DFT results

Task: estimate the LAK on r2SCAN geometries result for an O atom (bonded to 2 In, 1 Ga and 1 Zn; 2.53 Å from the defect) at interstitial H (charge -1; as H on metal; nearest metals Zn at 1.8 Å, In at 1.9 Å, Zn at 2.5 Å, In at 3.4 Å and Zn at 3.5 Å) in amorphous InGaZnO4 quenched at 3 K/ps (remark: such values missed their lab check; a learned potential made the glass; usually not the lowest form at this charge; includes a lasting rearrangement of the glass).
Answer: C_Q (e²qQ/h) of ¹⁷O 2.41 MHz